First-principles data

According to ωB97X-D3(BJ), an intermediate formed when Rh(C2H5)2Cl undergoes gas-phase ligand exchange with Zn(C2H5)2 to yield Rh(C2H5)3 and Zn(C2H5)Cl (off-path singlet with both the original and the newly formed bonds) has a MBO of the extra Rh–H bond between the two reactants of 0.14 and a net Hirshfeld charge on the first reactant moiety of 0.01 e.